[r2SCAN+rVV10] Y2HS2 in P4/nmm: net magnetic moment = 0.00 μB/atom
[r²SCAN] SrAg₂ in #227: net magnetic moment = 0.00 μB/atom
[r²SCAN] YF₃ in #176: net magnetic moment = 0.00 μB/atom
[r²SCAN] Ba₃SiO in #221: net magnetic moment = 0.00 μB/atom
[r2SCAN+rVV10] K₂NaAlAs₂ in #72: net magnetic moment = 0.00 μB/atom
[PBE] UIr₂B₂C in #139: net magnetic moment = 0.31 μB/atom
[r²SCAN] K₂ZnCH₆ in #62: net magnetic moment = 0.00 μB/atom
[r²SCAN] ScHfAl in #194: net magnetic moment = 0.00 μB/atom